r²SCAN gives wurtzite-structure ZnO with 8.33% of its cation sites occupied by Be (zero external stress, random alloy modelled by one Zn44Be4O48 SQS, no domain walls) (remark: not checked against measurements) a piezoelectric tensor component e33 of 1.22 C/m2, a piezoelectric tensor component e31 of -0.62 C/m2, a piezoelectric tensor component e15 of -0.48 C/m2 and a clamped-film piezoelectric coefficient e31,f of -1.21 C/m2.

DFT-LDA predicts that polar o-ZrO2 with 6.25% of the cations replaced by Ti (film orientation (001), biaxial strain -1%, alloy model: one Zr30Ti2O64 SQS, domain state: single, tensor axes: 1 = long axis, 3 = P direction from the fluorite reference) (remark: not checked against measurements) has a piezoelectric tensor component e33 of -1.54 C/m2, a piezoelectric tensor component e31 of -1.15 C/m2, a piezoelectric tensor component e32 of -1.91 C/m2, a piezoelectric tensor component e15 of -0.17 C/m2 and a piezoelectric tensor component e24 of 0.90 C/m2.

r²SCAN gives wurtzite-structure Ga0.75Sc0.25N with 16.7% of its cation sites occupied by Lu (zero external stress, random alloy modelled by one Ga28Sc12Lu8N48 SQS, no domain walls) (remark: not checked against measurements) a piezoelectric tensor component e33 of 2.16 C/m2, a piezoelectric tensor component e31 of -0.56 C/m2, a piezoelectric tensor component e15 of -0.22 C/m2 and a clamped-film piezoelectric coefficient e31,f of -1.96 C/m2.

DFT-LDA gives wurtzite-type GaN with magnesium substituted on 25% and tungsten on 8.33% of the cation sites (zero external stress, random alloy modelled by one Ga32Mg12W4N48 SQS, no domain walls) (remark: not checked against measurements; the gap is narrow, which makes responses unsure) a piezoelectric tensor component e33 of 1.12 C/m2, a piezoelectric tensor component e31 of -0.40 C/m2, a piezoelectric tensor component e15 of -0.30 C/m2 and a clamped-film piezoelectric coefficient e31,f of -0.80 C/m2.

DFT-LDA gives polar o-ZrO2 with 3.12% of the cations replaced by Sr and 1.56% of the O sites left vacant as compensation (film orientation (001), biaxial strain -1%, alloy model: one Zr31SrO63 SQS, domain state: single, tensor axes: 1 = long axis, 3 = P direction from the fluorite reference) (remark: not checked against measurements) a piezoelectric tensor component e33 of -1.53 C/m2, a piezoelectric tensor component e31 of -0.68 C/m2, a piezoelectric tensor component e32 of -1.88 C/m2, a piezoelectric tensor component e15 of -0.06 C/m2 and a piezoelectric tensor component e24 of 0.77 C/m2.

r²SCAN gives polar orthorhombic (Pca21) ZrO2 with 12.5% Ce on the cation sites, the dopants filling adjacent cation planes in turn, normal to the b axis (zero external stress, Zr28Ce4O64 periodic cell, one domain, index 1 for the long axis and 3 for the polar axis, pointing along P relative to fluorite) (remark: not checked against measurements) a piezoelectric tensor component e33 of -1.70 C/m2, a piezoelectric tensor component e31 of -1.73 C/m2, a piezoelectric tensor component e32 of -1.71 C/m2, a piezoelectric tensor component e15 of -0.23 C/m2 and a piezoelectric tensor component e24 of 0.74 C/m2.

r2SCAN+rVV10 predicts that oxygen-doped wurtzite Al0.67Sc0.33N (12.5% of the anion sites) with 4.17% compensating cation vacancies (zero external stress, random alloy modelled by one Al30Sc16N42O6 SQS, no domain walls) (remark: not checked against measurements) has a piezoelectric tensor component e33 of 2.47 C/m2, a piezoelectric tensor component e31 of -0.63 C/m2, a piezoelectric tensor component e15 of -0.22 C/m2 and a clamped-film piezoelectric coefficient e31,f of -2.17 C/m2.

r2SCAN+rVV10 gives wurtzite GaN with Y on 8.33% of the cation sites ((0001) film at +3% biaxial strain, one quasi-random Ga44Y4N48 cell, single domain) (remark: not checked against measurements) a piezoelectric tensor component e33 of 1.53 C/m2, a piezoelectric tensor component e31 of -0.24 C/m2, a piezoelectric tensor component e15 of -0.14 C/m2 and a clamped-film piezoelectric coefficient e31,f of -0.73 C/m2.

GGA-PBEsol predicts that wurtzite-structure AlN with 33.3% of its cation sites occupied by Lu ((0001) film, -3% biaxial strain, one Al32Lu16N48 SQS, single-domain) (remark: not checked against measurements) has a piezoelectric tensor component e33 of 1.36 C/m2, a piezoelectric tensor component e31 of -0.74 C/m2, a piezoelectric tensor component e15 of -0.57 C/m2 and a clamped-film piezoelectric coefficient e31,f of -1.39 C/m2.

DFT-LDA predicts that indium-doped wurtzite AlN (16.7% of cation sites) with dopants only in alternate basal planes (monodomain state, Al40In8N48 cell at its equilibrium lattice parameters) (remark: not checked against measurements) has a piezoelectric tensor component e33 of 1.41 C/m2, a piezoelectric tensor component e31 of -0.63 C/m2, a piezoelectric tensor component e15 of -0.40 C/m2 and a clamped-film piezoelectric coefficient e31,f of -1.05 C/m2.

r2SCAN+rVV10 gives wurtzite-type GaN with strontium substituted on 12.5% and titanium on 12.5% of the cation sites (zero external stress, random alloy modelled by one Ga36Sr6Ti6N48 SQS, no domain walls) (remark: not checked against measurements) a piezoelectric tensor component e33 of 0.87 C/m2, a piezoelectric tensor component e31 of -0.29 C/m2, a piezoelectric tensor component e15 of -0.29 C/m2 and a clamped-film piezoelectric coefficient e31,f of -0.62 C/m2.

DFT-LDA gives Hf0.5Zr0.5O2 in the polar orthorhombic Pca2_1 structure with La replacing 12.5% and Ge replacing 6.25% of the cations, charge-balanced by vacancies on 3.12% of the O sites (no applied stress, random alloy modelled by one Hf13Zr13La4Ge2O62 SQS, single-domain, axis convention: 1 the longest axis, 3 parallel to P on the fluorite-referenced branch) (remark: not checked against measurements; the polar phase is strongly distorted) a piezoelectric tensor component e33 of -0.38 C/m2, a piezoelectric tensor component e31 of 0.31 C/m2, a piezoelectric tensor component e32 of -0.21 C/m2, a piezoelectric tensor component e15 of 0.47 C/m2 and a piezoelectric tensor component e24 of 1.16 C/m2.

r2SCAN+rVV10 gives wurtzite-type GaN with calcium substituted on 4.17% and titanium on 4.17% of the cation sites (zero external stress, random alloy modelled by one Ga44Ca2Ti2N48 SQS, no domain walls) (remark: not checked against measurements) a piezoelectric tensor component e33 of 0.88 C/m2, a piezoelectric tensor component e31 of -0.42 C/m2, a piezoelectric tensor component e15 of -0.30 C/m2 and a clamped-film piezoelectric coefficient e31,f of -0.69 C/m2.

r2SCAN+rVV10 gives polar o-Hf0.5Zr0.5O2 with 18.8% of the cations replaced by Sc and 4.69% of the O sites left vacant as compensation (no applied stress, random alloy modelled by one Hf13Zr13Sc6O61 SQS, single-domain, axis convention: 1 the longest axis, 3 parallel to P on the fluorite-referenced branch) (remark: not checked against measurements; the polar phase is strongly distorted; a more distorted form of the stress-free polar phase is lower; functionals disagree widely) a piezoelectric tensor component e33 of 0.10 C/m2.

HSE predicts that polar orthorhombic (Pca21) ZrO2 with Er on 12.5% of the cation sites and compensating vacancies on 3.12% of the O sites (stress-free, one quasi-random Zr28Er4O62 cell, single domain, axis 1 the long one and 3 along the polarization as counted from fluorite) (remark: not checked against measurements; a more distorted form of the stress-free polar phase is lower) has a piezoelectric tensor component e33 of -0.77 C/m2, a piezoelectric tensor component e31 of -0.79 C/m2, a piezoelectric tensor component e32 of -1.14 C/m2, a piezoelectric tensor component e15 of -0.05 C/m2 and a piezoelectric tensor component e24 of 0.68 C/m2.

DFT-LDA predicts that wurtzite-type GaN with zinc substituted on 8.33% and silicon on 8.33% of the cation sites ((0001) film, +2% biaxial strain, one Ga40Zn4Si4N48 SQS, single-domain) (remark: not checked against measurements) has a piezoelectric tensor component e33 of 1.03 C/m2, a piezoelectric tensor component e31 of -0.26 C/m2, a piezoelectric tensor component e15 of -0.21 C/m2 and a clamped-film piezoelectric coefficient e31,f of -0.53 C/m2.